Calculated properties

* interstitial N atom close to the interface between SiO2 and Si(001) (model no. 2), 1.3 Å into the Si from interface 1, bonded to 3 Si at charge +1, bonded to 3 Si at charge -1: TASK (remark: one site in one model; a metastable level in HSE06; includes a wider rearrangement of the stack; the defect moves or rebonds away from this site; the same calculation in HSE06 missed its lab check) trap energy E_T − E_V for the +1/0 transition, referenced to the Si valence band 0.54 eV, trap energy E_T − E_V for the 0/-1 transition, referenced to the Si valence band 0.52 eV
* interstitial H near the Si3N4/Si(001) interface, 1.5 Å into the amorphous Si3N4 from interface 2, bonded to 1 N at charge +1, bonded to 1 Si at charge -1: TASK (remark: one site in one model; its depth differs with its charge; the same calculation in HSE06 missed its lab check) trap energy E_T − E_V for the +1/-1 transition, referenced to the Si valence band 1.00 eV
* silicon monovacancy near the interface of Al2O3 with the (001) face of silicon, 0.2 Å into the Si from interface 1, the upper (001) face of Si against Al2O3, at a site bonded to 2 O + 2 Si: HSE (remark: one site in one model; one charge is only metastable; includes a wider rearrangement of the stack; the carrier is trapped on other atoms nearby; its rebonding leaves an atom further out short of a bond; not converged with the cell's size; this method missed its lab check) trap energy E_T − E_V for the -1/-2 transition, referenced to the Si valence band 1.47 eV, E_CBM(Si) − ε(-1/-2) -0.34 eV, (-1/-2) charge transition level above the VBM of amorphous Al2O3 3.65 eV, separation between the amorphous Al2O3 conduction-band edge and the -1/-2 trap level, E_C − E_t 1.78 eV
* interstitial O near the interface of Hf0.5Zr0.5O2/SiO2 on Si(001), 0.6 Å into the Si from interface 1, the upper (001) face of Si against SiO2, bonded to 2 Si at charge 0, bonded to 2 Si at charge -2: r²SCAN (remark: one site in one model; a metastable level in HSE06; its rebonding leaves an atom further out short of a bond; not converged with the cell's size; its depth differs with its charge; the same calculation in HSE06 missed its lab check) trap energy E_T − E_V for the -1/-2 transition, referenced to the Si valence band 0.67 eV
* regular Si-Si bond with added NH near the interface of Si4O5N2 on Si(001), 0.1 Å into the amorphous Si4O5N2 from interface 2: HSE (remark: one site in one model; one charge is only metastable; a lower structure may be missing; the passivant doesn't stay bonded at the defect; the defect moves or rebonds away from this site; this method missed its lab check) trap energy E_T − E_V for the +2/0 transition, referenced to the Si valence band -0.51 eV, trap energy E_T − E_V for the +1/0 transition, referenced to the Si valence band -1.22 eV
* an O vacancy near the interface of HfSiO4 on Si(001), 2.7 Å into the amorphous HfSiO4 from interface 1, the upper (001) face of Si against HfSiO4, at a site bonded to 2 Hf + 1 Si: r²SCAN (remark: one site in one model; a metastable level in HSE06; includes a wider rearrangement of the stack; the same calculation in HSE06 missed its lab check) trap energy E_T − E_V for the +1/0 transition, referenced to the Si valence band 0.19 eV
* interstitial H near the Si2N2O/Si(001) interface, 1.3 Å into the Si from interface 2, bonded to 2 Si at charge +1, bonded to 1 Si at charge -1: r²SCAN (remark: one site in one model; a metastable level in HSE06; the same calculation in HSE06 missed its lab check) trap energy E_T − E_V for the +1/0 transition, referenced to the Si valence band 0.59 eV, trap energy E_T − E_V for the 0/-1 transition, referenced to the Si valence band 0.29 eV